{"formula": "Ge2 Hf1 O8 Si1", "sg": "P2/m", "xc": "mBJ", "calculated smallest direct gap [eV]": 3.670}